Simulation summary

ordered Sn0.5Ge0.25Si0.25O2 in I-4, +1.6% biaxial strain in the (110) plane, other dimensions held
functional: PBE+D3(BJ)
computed E_g (direct): 1.185 eV

TaVO5 in P21/m
functional: hybrid DFT (HSE06)
computed E_g (direct): 3.211 eV